Computed values

chi-WCo3 | r²SCAN | net moment 0.00 μB/atom
CsTa(PO4)2 in #12 | r²SCAN+rVV10 | net moment 0.00 μB/atom
Ba2CoReO6 in #225 | r²SCAN | net moment 0.00 μB/atom
Cr5O12 in #60 | HSE | net moment 0.00 μB/atom
Al2BiSb in I-42d | optB86b-vdW | net moment 0.00 μB/atom
SrCuZn3 in #63 | r²SCAN | net moment 0.00 μB/atom
half-Heusler TiPdGe | HSE | net moment 0.00 μB/atom
Sr3SnS4 in #65 | r²SCAN+rVV10 | net moment 0.00 μB/atom
CaSc4O6 in #63 | r²SCAN | net moment 0.00 μB/atom
V3Zn2N in #213 | r²SCAN | net moment 0.00 μB/atom
CuAgAu2 in P4/mmm | r²SCAN | net moment 0.00 μB/atom
V5Ge4 in #62 | r²SCAN | net moment 0.00 μB/atom
Li11Mn12(BO3)12 in #1 | r²SCAN+U (remark: the magnetic order is undecided) | net moment 0.13 μB/atom
CaNiIn2 in #63 | r²SCAN | net moment 0.00 μB/atom
NbVO4 in #60 | HSE | net moment 0.17 μB/atom
rocksalt hafnium nitride in #225 | r²SCAN | net moment 0.00 μB/atom